First-principles data

monoclinic arsenic triselenide (As<sub>2</sub>Se<sub>3</sub>) (C2/m, no. 12), Be<sub>As</sub>, at the 4i position with 6 Se nearest neighbours at 2.68 Å on average; r2SCAN+rVV10; Bader charge of the Be atom in charge state +1: 1.63 e; Bader charge of the Be atom in charge state -1: 1.63 e
α-quartz SiO2(10-10) with 7.6 vicinal silanols per nm², etch step (*O)3SiF + Cl2(g) → (*O)2SiClF + *OCl (Cl2 breaking the Si-O back bond), 1.31 nm² cell; r2SCAN+rVV10 (remark: the reference surface relaxed to a lower form); ΔZPE‡ (relative to the adsorbed state): -0.05 eV; zero-point vibrational energy (ZPVE) contribution to the transition state energy relative to isolated reactants: -0.03 eV; ZPE(adsorbed reactant state) − ZPE(separated reactants): 0.02 eV; ZPE correction to ΔE<sub>rxn</sub> (product relative to separated reactants): 0.02 eV
amorphous In-Ga-Zn oxide (In:Ga:Zn = 3:2:1), 11 O atoms (those within 4 Å of the defect) at interstitial H (charge -1; as H on metal; nearest metals Ga at 1.7 Å, Zn at 1.7 Å, Ga at 2.4 Å, In at 2.9 Å and In at 2.9 Å); r²SCAN (remark: not checked against measurements; a learned potential made the glass; usually not the lowest form at this charge; without the cell's charged background, about 0.2 eV higher per unit of positive charge); initial-state ⟨E<sub>B</sub>(defect) − E<sub>B</sub>(no defect)⟩ for the O 1s level of the same atoms: -0.16 eV
tetragonal titanium trialuminide (TiAl<sub>3</sub>) (I4/mmm, no. 139), Rh diffusion via vacancies, begun from Rh on an Al site and an Al vacancy, lowest pair configuration with Rh relocated to an Ti site; RPBE on r2SCAN geometries (remark: not checked against measurements; activation energies built on it missed their lab check); migration energy in the (001) plane: 1.38 eV; E<sub>m</sub> (3D), upper bound: 1.86 eV; highest saddle-point energy for solute jumps, relative to the most stable solute–vacancy pair: 1.38 eV
HCl* → Cl* + H* on Si-terminated CoSi<sub>2</sub>(111) with 5.4 N/nm² precoverage, lateral cell area: 1.12 nm²; r2SCAN+rVV10//rev-vdW-DF2 (remark: the same calculation in rev-vdW-DF2 missed its lab check on clean surfaces' barriers; the surface itself rearranges; the layer rearranges into a lower form than its reference; counts from the reactant's rearranged layer; may include a further rebuilding of the surface; the layer is metastable); reverse activation barrier from the separately adsorbed products: 1.40 eV
o-hafnium oxide (Pca2<sub>1</sub>, no. 29), Si<sub>Hf</sub>–Ti<sub>Hf</sub> pair, charge +1, spin 1/2, about C1 symmetry, nucleus: O with 3 Hf at 2.00 to 2.23 Å, 2.79 Å from the atom with the most spin; HSE (remark: a lower, rearranged state exists; the electron may be partly the host's own); site-projected net spin of p character (PAW sphere): 0.030 electrons
reaction AlH3(N(CH3)3)* → AlH3* + N(CH3)3* on Ru(0001) precovered with 3.1 Me-amd per nm², 1.59 nm² cell, Me-amd: N,N'-dimethylacetamidinate; r2SCAN+rVV10//rev-vdW-DF2 (remark: the same calculation in rev-vdW-DF2 missed its lab check on clean surfaces' barriers; the barrier may be too high, as the path starts above the reactants' lowest state; the clean surface's cell may differ in width); coverage-induced shift of the transition-state energy from its clean-surface value, both relative to the gas phase: 1.19 eV
β-Ga2O3 (C2/m), Ti on Ga's site next to a vacancy of O, on the Ga site with 6 O neighbours at a mean 2.00 Å and the O site with 3 Ga neighbours at a mean 1.87 Å, net spin 1 μB at charge +2 and 0 μB at charge +1, in a metastable form at charge +2; r²SCAN (remark: one charge is never the lowest (negative U); the pair isn't bound at some charges; such values missed their lab check); reorganisation energy λ for q = +2, starting at the q = +1 equilibrium geometry: 1.09 eV; Huang–Rhys factor S for relaxation in charge state +2 from the geometry of charge state +1: 38; 1D effective phonon energy ħΩ, charge +2, +2/+1 CCD: 23 meV; reorganisation energy λ for q = +1, starting at the q = +2 equilibrium geometry: 1.28 eV; Huang–Rhys factor S for relaxation in charge state +1 from the geometry of charge state +2: 37; 1D effective phonon energy ħΩ, charge +1, +2/+1 CCD: 29 meV
Ir(hfac)(CO)2 adsorbed on Ir(211) precovered with 7.7 CO per nm², 1.82 nm² cell, hfac: hexafluoroacetylacetonate; rev-vdW-DF2 (remark: this method missed its lab check on clean surfaces; it may split as it lands); adsorbate binding energy (negative = attractive): -1.40 eV
polar orthorhombic (Pca21) Hf0.5Zr0.5O2 with N on 1.56% of the anion sites and F on 1.56% of the anion sites, stress-free, one quasi-random Hf16Zr16O62NF cell, uniform polarization reversal through the tetragonal structure; r2SCAN+rVV10; mean displacement of the anion sublattice relative to the cation sublattice: 0.568 Å; path-averaged effective charge of an anion: -1.92 e
reaction Pt(CH3)3(Cp)* + H* → Pt(CH3)2(Cp)* + CH4* on Pt(111); harmonic transition-state theory on RPBE//rev-vdW-DF2; 200 °C forward rate constant per site at unit coverages, log10(k/s⁻¹): -1.5; 300 °C forward rate constant per site at unit coverages, log10(k/s⁻¹): 1.1; 400 °C forward rate constant per site at unit coverages, log10(k/s⁻¹): 2.9
diamond (carbon), S<sub>C</sub>–C<sub>i</sub> pair, defect charge of +2; r²SCAN (remark: such values missed their lab check; one k-point can split like atoms by about 0.3 eV); initial-state ΔBE(C 1s) vs. defect-free crystal (single atom at r = 0.9 Å from defect center): 0.48 eV; initial-state ΔBE(C 1s) vs. defect-free crystal (single atom at r = 1.3 Å from defect center): 1.86 eV; initial-state ΔBE(C 1s) vs. defect-free crystal (single atom at r = 1.9 Å from defect center): 2.22 eV; initial-state ΔBE(C 1s) vs. defect-free crystal (single atom at r = 2.0 Å from defect center): 2.40 eV; initial-state C 1s core-level binding-energy shift relative to the perfect crystal (single atom 2.1 Å from the defect center, lower value of the 2 inequivalent sites at that distance): 2.22 eV; initial-state chemical shift of the carbon 1s binding energy, referenced to the perfect lattice, for the atom with the higher value of 2 distinct kinds lying 2.1 Å from the centre of the defect: 2.44 eV
dissociation of adsorbed Ta(CH<sub>3</sub>)<sub>3</sub>Cl<sub>2</sub> into Ta(CH<sub>3</sub>)<sub>3</sub>Cl* and Cl* on Si-terminated TaSi<sub>2</sub>(10-12) bearing 3.9 N(CH<sub>3</sub>)<sub>2</sub> per nm², lateral cell area: 1.53 nm²; harmonic transition-state theory on RPBE//rev-vdW-DF2 (remark: may be too fast, as any rise to the separated fragments isn't counted); log10(reaction probability per collision from the gas) at 300 °C, site blocking by the layer ignored: -28.1
amorphous gallium zinc oxide with an atomic Ga:Zn ratio of 5:1, O atom (of a hydroxyl; neighbours Ga at 1.87 Å (which has 4 O), Ga at 2.19 Å (5 O); H at 0.972 Å; 0.97 Å from the defect) at interstitial H (charge +1; as a hydroxyl; nearest metals Ga at 2.3 Å, Ga at 2.8 Å, Ga at 2.9 Å, Zn at 2.9 Å and Ga at 3.1 Å); r²SCAN (remark: such values missed their lab check; a learned potential made the glass); ¹⁷O quadrupole coupling C_Q (eQV_zz/h): -6.61 MHz; asymmetry parameter of the nuclear quadrupole interaction: 0.78
reaction chd* → cyclo[CH2CHCHCHCHCH]* + H* on Al/Ru-terminated RuAl(110), chd: 1,3-cyclohexadiene; r2SCAN+rVV10//rev-vdW-DF2 (remark: not checked against measurements; the slab's lower magnetic state isn't used); ΔE<sub>rxn</sub> (species adsorbed separately): -0.67 eV
amorphous In-Ga-Zn-O (In:Ga:Zn = 2:3:1), Ga atom (neighbours O at 1.80, 1.85, 1.88 and 1.90 Å; nearest metal Ga at 3.18 Å), quenched, defect-free, sample ID 5; HSE06 ΔSCF on r2SCAN geometries (remark: not checked against measurements; a learned potential made the glass); Ga 2p core-level binding energy shift relative to the Ga average in the defect-free film: -0.18 eV
Si<sub>0.5</sub>Ge<sub>0.5</sub>(100)-2×1 with 1 ML of Cl (one on every dimer atom), C atom (in C5H5; bonded to H and 2 C; one of 3 alike) of reacted MgCp2 (turned into C10H10ClMg (with Cl from the slab, on Cl and Si)), at a coverage of 0.82/nm²; PBEsol ΔSCF on r2SCAN+rVV10 geometries (remark: not checked against measurements; one random arrangement of the alloy; other products may be lower; less sure, as electrons probably drifted into a level that the hole pulls down); shift in carbon 1s binding energy from that of carbon bonded to H, 2 C and Mg in gaseous bis(cyclopentadienyl)magnesium: -0.41 eV
gallium arsenide (GaAs), Ga<sub>As</sub>–Mg<sub>Ga</sub> pair, charge +3, atom: As with 4 Ga at 2.49 to 2.53 Å and 1 Mg at 2.74 Å, 2.7 Å from the defect; r2SCAN ΔSCF (remark: such values missed their lab check; one k-point can split like atoms by about 0.3 eV); As 3d binding energy shift with respect to the pristine bulk: 0.78 eV; initial-state term of ΔE<sub>B</sub>(As 3d) (defective minus perfect crystal): 0.89 eV; screening contribution to the As 3d binding-energy shift with respect to the pristine crystal: -0.11 eV
O-for-C substitution in the near-interface region of the SiO<sub>2</sub>/4H-SiC(11-20) stack, 2.5 Å deep in the 4H-SiC, measured from interface 1; HSE (remark: one site in one model; this method missed its lab check); E(+1/0) − E<sub>V</sub> in terms of the 4H-SiC valence band edge: 1.36 eV
single Pd adatom at an A step (with a square microfacet) of Rh(111); GGA-PBEsol; shortest distance to an Rh atom at the bottom of the step: 2.59 Å; atoms-in-molecules (Bader) charge at the step foot: -0.07 e; magnitude of the Hirshfeld spin moment at the step's foot: 0.00 Bohr magnetons
wurtzite GaN (P63mc), Cd on Ga's site next to interstitial F, charge -1, spin 1/2, about C1 symmetry, nucleus: F with 3 Ga at 1.99 to 2.17 Å, 1 N at 2.24 Å and 1 Cd at 2.37 Å, part of the defect, 2.24 Å from the atom with the most spin; HSE (remark: in a test radical the isotropic part was over 25% off the all-electron value); ¹⁹F principal hyperfine coupling constant (smallest in magnitude): 2.41 MHz; intermediate-magnitude principal value of the ¹⁹F hyperfine tensor: 4.45 MHz; ¹⁹F hyperfine A-tensor eigenvalue with the largest absolute value: 289 MHz; core-polarisation correction to a<sub>iso</sub>(¹⁹F): -62.6 MHz
β-Si<sub>3</sub>N<sub>4</sub>(0001) surface terminated with 6.0 OH and 6.0 NH per nm², band of the Si-O stretch of OH bonded to Si (mixed with the antisymmetric Si-N stretch of NH bonded to two Si; one mode per cell) at the reacting site after the step O-H* + HfCl4 → O-HfCl3* + HCl, A<sub>cell</sub> = 1.5 nm²; HSE06-D3(BJ) (remark: not checked against measurements; the product may have lower forms); infrared intensity per cell for polarization perpendicular to the surface: 25 km/mol
gaseous InMe2(NMe3), name: dimethyl(trimethylamine)indium; binary-encounter-Bethe (BEB) theory on G0W0 levels//ωB97X-D3(BJ) (remark: not checked against measurements); total cross section for ionization by electron impact at 8 eV: 0.551 Å²; total cross section for ionization by electron impact at 10 eV: 1.34 Å²; total cross section for ionization by electron impact at 12 eV: 2.35 Å²; total cross section for ionization by electron impact at 15 eV: 4.67 Å²; total cross section for ionization by electron impact at 20 eV: 9.58 Å²; total cross section for ionization by electron impact at 30 eV: 16.8 Å²
amorphous In-Ga-Zn oxide (In:Ga:Zn = 1:2:1), Ga atom (with a share of the trapped electrons; neighbours O at 1.86, 1.87 and 1.89 Å; nearest metal Ga at 2.49 Å; 5.09 Å from the defect) at interstitial H (charge -1; as a hydroxyl; nearest metals Zn at 2.3 Å, Ga at 2.6 Å, In at 2.7 Å, In at 2.7 Å and In at 2.8 Å); LAK ΔSCF on r2SCAN geometries (remark: not checked against measurements; a learned potential made the glass; metals trap two of the electrons, and in HSE06 such forms are almost never as stable as charge +1; includes a lasting rearrangement of the glass; without the cell's charged background, about 0.2 eV higher per unit of positive charge); Ga 2p core-level binding energy shift relative to the Ga average in the defect-free film: -0.61 eV
uncovered (110) face of molybdenum, surface Mo atom (bonded to 10 Mo, and to 2 C of the adsorbate; 0.1 Å above the adsorbate-free surface's top heavy atom) beside intact adsorbed dicobalt hexacarbonyl tert-butylacetylene, at a coverage of 0.65/nm²; r2SCAN ΔSCF on r2SCAN+rVV10 geometries (remark: its lab check passed, but had no case like this; partly dissociated, with a bond stretched by over 18%); Mo 3d5/2 core-level binding energy (CLBE, Fermi-level reference, aligned to one measured peak): 227.72 eV; Mo 3d5/2 relative binding energy (substrate line set to zero): -0.18 eV; initial-state Mo 3d5/2 chemical shift referenced to the substrate signal: -0.15 eV; final-state (screening) contribution to the Mo 3d5/2 binding energy shift from the substrate line: -0.03 eV
4H-silicon carbide, Ge<sub>Si</sub>–V<sub>C</sub> pair, lowest-energy configuration for each charge state; r²SCAN (remark: not checked against measurements); relaxation volume for q = +1, E<sub>F</sub> at the VBM: 1.4 Å^3; relaxation volume at charge +1, Fermi level at the bottom of the conduction band: 1.8 Å^3; gradient of formation energy against tensile biaxial strain, (001) plane, charge +1, p-type limit (E<sub>F</sub> at VBM): -47 meV/%; minimum ∂E<sub>form</sub>/∂ε over orientations, uniaxial tension along [100] with lateral relaxation, charge state +1, Fermi level at E<sub>v</sub>: -35 meV/%; max. dE_f/dε over orientations (uniaxial stress ∥ [100], tensile ε > 0, q = +1, E<sub>F</sub> = E<sub>VBM</sub>): 14 meV/%
amorphous InGaZnO<sub>4</sub>, O atom (bonded to 3 In and 1 Zn; 2.69 Å from the defect) at interstitial H (charge +1; as a hydroxyl; nearest metals Ga at 2.3 Å, In at 2.5 Å, Zn at 2.5 Å, In at 2.8 Å and In at 3.4 Å); r²SCAN (remark: such values missed their lab check; a learned potential made the glass; includes a lasting rearrangement of the glass); ¹⁷O quadrupole coupling C_Q (eQV_zz/h): 2.89 MHz; asymmetry parameter of the nuclear quadrupole interaction: 0.59
V_O in a-In-Ga-Zn-O (In:Ga:Zn = 1:1:2), sample #4, 162 atoms; r2SCAN + transition-state theory (remark: a learned potential made the glass; not checked against measurements; corrected for the glass's own relaxation); activation energy for defect diffusion (charge +2, 100–400 °C): 1.24 eV; lg(D<sub>0</sub> / cm² s⁻¹), charge state +2, Arrhenius fit over 100–400 °C: -1.4
amorphous In-Ga-Zn-O (In:Ga:Zn = 1:1:4), In atom (bonded to 6 O; 2.91 Å from the defect) at interstitial H (charge +1; as a hydroxyl; nearest metals Zn at 2.4 Å, Zn at 2.4 Å, Zn at 2.4 Å, Zn at 2.6 Å and In at 2.7 Å); LAK on r2SCAN geometries (remark: such values missed their lab check, which had only other elements; a learned potential made the glass; includes a lasting rearrangement of the glass); quadrupole coupling constant C_Q of ¹¹⁵In: 346 MHz
indium phosphide (InP), Ba<sub>In</sub>, charge state -1, free-carrier scattering neglected, defect concentration 1 × 10²⁰ cm⁻³, T = 300 K, RTA; r2SCAN + T-matrix and Boltzmann transport (remark: this method missed its lab check on dopants that give free carriers; the defect's scattering is probably a little low; rough, as an atom is too loosely held to be harmonic; its structure depends on the supercell's size); phonon frequency at 50% cumulative lattice thermal conductivity: 1.8 THz; phonon MFP at 50% thermal conductivity accumulation: 140 nm
hexagonal La2O3 (P-3m1), Si on La's site next to interstitial H, charge 0; r²SCAN (remark: such values missed their lab check); initial-state ΔBE(O 1s) vs. defect-free crystal (single atom at r = 0.7 Å from defect center): 0.64 eV; initial-state ΔBE(O 1s) vs. defect-free crystal (single atom at r = 2.5 Å from defect center): 0.72 eV; average change in oxygen 1s binding energy from its perfect-crystal value for 2 atoms 2.8 Å from the defect center (initial-state approximation): 0.02 eV; average change in oxygen 1s binding energy from its perfect-crystal value for 2 atoms 3.3 Å from the defect center (initial-state approximation): 0.58 eV; initial-state ΔBE(O 1s) vs. defect-free crystal (single atom at r = 3.5 Å from defect center): 0.11 eV; average change in oxygen 1s binding energy from its perfect-crystal value for 2 atoms 3.6 Å from the defect center (initial-state approximation): -0.35 eV
Nb at the coincidence interface of Mo(110) with β-Si3N4(0001), one solute atom per 1.05 nm², matched at 15:2 surface cells, rotated by 19.5°, Si3N4 strained by 3.6% and 1.5%; RPBE (remark: the same calculation in r2SCAN missed its lab check; an idealized interface, with no sites tried inside the Si3N4; the fracture surfaces are metastable; the parted face has a broken bond, near which the guest sits; includes a transfer of charge that parted faces wouldn't have); Rice-Wang ΔW<sub>sep</sub> per solute, solute retained on the cleaved Si<sub>3</sub>N<sub>4</sub> surface (< 0 embrittling): -0.36 eV